Calculated properties

- monoclinic ordered Rb₀.₅K₀.₅TlBr₀.₅Cl₁.₅ (space group Pm, No. 6): r2SCAN meta-GGA maximum phonon frequency at Γ (simulation cell) 146.5 cm-1, alloy formation enthalpy from the P2/m parent compounds RbKTl₂Cl₄ and RbKTl₂Br₄ 1.538 meV atom⁻¹
- cubic BaSrZrPdO₆ (space group F-43m, No. 216): r2SCAN+D3(BJ) maximum phonon frequency at Γ (simulation cell) 796.5 cm-1